Simulation summary

dissociation of adsorbed Rh(acac)(CO)<sub>2</sub> into adsorbed Rh(acac)(CO) and CO on Rh(111) holding 11.4 Al adatoms per nm², 1.57 nm² cell, acac: acetylacetonate; r2SCAN+rVV10//rev-vdW-DF2 (remark: the same calculation in rev-vdW-DF2 missed its lab check on clean surfaces' barriers; the layer has a lower arrangement that the search missed; the surface itself rearranges; the search may have missed a lower arrangement of the layer; the slab's lower magnetic state isn't used); E<sub>a</sub>,app (from the gas-phase reactant): -4.03 eV
the reaction N2* → 2 N* on Ru(10-15) precovered with 8.9 NH per nm², 1.35 nm² cell; RPBE//rev-vdW-DF2 (remark: the barrier may be too high, as the path starts above the reactants' lowest state); E<sub>a</sub>,app (from the gas-phase reactant): 1.98 eV; ΔΔE_TS (covered − clean, each vs. gas phase): 1.55 eV
MoO<sub>2</sub>Cl<sub>2</sub>(a) → MoO<sub>2</sub>Cl(a) + Cl(a) on the Mo(321) surface with a preadsorbed aluminum density of 5.4 atoms/nm², 1.11 nm² cell; r2SCAN+rVV10//rev-vdW-DF2 (remark: the same calculation in rev-vdW-DF2 missed its lab check on clean surfaces' barriers); E<sub>a</sub>,app (from the gas-phase reactant): -5.06 eV
HCOOH(ad) → CHOH(ad) + O(ad) on EtCp/Ir(211) (EtCp precoverage 1.6 × 10¹⁴ cm⁻²), 1.82 nm² cell; r2SCAN+rVV10//rev-vdW-DF2 (remark: the same calculation in rev-vdW-DF2 missed its lab check on clean surfaces' barriers; any barrier to entering the layer is left out); E<sub>a</sub>,app (from the gas-phase reactant): -0.62 eV